Computed values

## GeTeSe (P21/m)
HSE06+D3 results
atomic volume: 25.0 Å3/atom